Computed values

Ta2O5 (Pmmn), (010) face, 19.5 Å thick film by PBEsol -> surface energy 0.74 J/m²